amorphous In-Zn-O with In:Zn = 2:1, O atom (bonded to 4 Zn; 3.08 Å from the defect) at interstitial H (charge -1; as a hydroxyl; nearest metals Zn at 2.4 Å, Zn at 2.7 Å, Zn at 2.7 Å, In at 2.8 Å and In at 2.9 Å)
functional: HSE06 on r²SCAN geometries
remark: such values missed their lab check; a learned potential made the glass; it may ionize in a larger cell; metals trap two of the electrons, and in HSE06 such forms are almost never as stable as charge +1; includes a lasting rearrangement of the glass
¹⁷O quadrupole coupling constant (C_Q): -2.48 MHz

amorphous Ga-Zn-O with Ga:Zn = 5:1, O atom (bonded to 4 Ga; 3.78 Å from the defect) at an O vacancy with one H 2.4 Å away (charge -1; as H on metal; the missing O was bonded to 3 Ga; the metals nearest to the vacant site are Ga at 1.5 Å, Ga at 1.7 Å, Ga at 2.1 Å, Ga at 3.1 Å and Zn at 3.4 Å)
functional: HSE06 on r²SCAN geometries
remark: such values missed their lab check; a learned potential made the glass; metals trap two of the electrons
¹⁷O quadrupole coupling constant (C_Q): -1.55 MHz

amorphous In-Zn-O with In:Zn = 5:1, O atom (bonded to 3 In at 2.03 to 2.15 Å), defect-free, quenched sample 3
functional: LAK on r²SCAN geometries
remark: such values missed their lab check; a learned potential made the glass
¹⁷O quadrupole coupling constant (C_Q): 4.76 MHz

amorphous mixed oxide of indium, gallium and zinc in the atomic proportions 5:1:3, O atom (bonded to 4 In at 2.07 to 2.34 Å), defect-free, quenched sample 5
functional: r²SCAN with semicore states
remark: such values missed their lab check; a learned potential made the glass
¹⁷O quadrupole coupling constant (C_Q): 3.70 MHz